Calculated properties

- (110)-oriented cubic Cr₂FeAl surface (F-43m, #216), 6.0 Å thick: optB86b-vdW (remark: doubtful) density of states within about 0.2 eV of the Fermi energy 0.983 states/eV per atom, spin polarization around the Fermi energy -11.53 %, maximum site-projected spin moment 2.578 Bohr magnetons
- Ir4Ni5 (I4/mmm), (110) surface, 11.0 Å film: HSE03 density of states within about 0.2 eV of the Fermi energy 1.139 states/eV per atom
- RuRh8, (100) film, about 8 Å thick ({110} on the underlying cubic axes), with Co for the outermost Rh: HSEsol (remark: doubtful) density of states within about 0.2 eV of the Fermi energy 0.495 states/eV per atom
- (110)-oriented tetragonal Sc₃Pd₂ surface (P4/mmm, #123), 9.2 Å thick: PBEsol density of states within about 0.2 eV of the Fermi energy 0.951 states/eV per atom
- CaMgAl (P-62m): r²SCAN (remark: doubtful) density of states within about 0.2 eV of the Fermi energy 0.529 states/eV per atom
- (110)-oriented cubic TaNbMoCr surface (F-43m, #216), 6.6 Å thick: r²SCAN density of states within about 0.2 eV of the Fermi energy 1.025 states/eV per atom, spin polarization around the Fermi energy -3.92 %, maximum site-projected spin moment 3.337 Bohr magnetons
- (100)-oriented monoclinic Ti₂TaW₂Mo₄ surface (C2/m, #12), 12.7 Å thick: HSE12s density of states within about 0.2 eV of the Fermi energy 0.706 states/eV per atom
- (010)-oriented monoclinic Fe₃Pt₂Ni surface (C2/m, #12), 7.9 Å thick: HSE12s density of states within about 0.2 eV of the Fermi energy 0.265 states/eV per atom, spin polarization around the Fermi energy -0.78 %, maximum site-projected spin moment 3.579 Bohr magnetons
- PdNiSn4 (P21/c), (001) surface, 10.2 Å film: r²SCAN density of states within about 0.2 eV of the Fermi energy 0.388 states/eV per atom
- tetragonal WRh₈ (I4/mmm, #139): HSE06 density of states within about 0.2 eV of the Fermi energy 0.631 states/eV per atom
- Hf2S (P-3m1), (11-20) surface, 10.3 Å film: HISS+SOC density of states within about 0.2 eV of the Fermi energy 0.343 states/eV per atom
- trigonal YScSe₂ (P-3m1, #164): LDA density of states within about 0.2 eV of the Fermi energy 0.671 states/eV per atom, average electron speed at the Fermi level 3.617 10⁵ m/s
- (111)-oriented cubic Mn₃Ir surface (Pm-3m, #221), 4.1 Å thick: PBEsol density of states within about 0.2 eV of the Fermi energy 1.087 states/eV per atom
- Ta₄SnC₂P, (11-20)-oriented slab, ca. 8 Å thick, in the ordered crystal's own setting, outermost Sn sites occupied by Si: optB88-vdW density of states within about 0.2 eV of the Fermi energy 0.600 states/eV per atom
- CaTaN2 (R-3m), (10-10) surface, 5.4 Å film: r²SCAN density of states within about 0.2 eV of the Fermi energy 0.298 states/eV per atom
- Ba3In2Ge4 (C2/m): OFR2 density of states within about 0.2 eV of the Fermi energy 0.116 states/eV per atom